First-principles data

| Formula | Space group | Functional | net magnetic moment μ [μB/atom] |
|---|---|---|---|
| TlLa15In15IrO48 | P1, #1 | r²SCANh | 0.00 |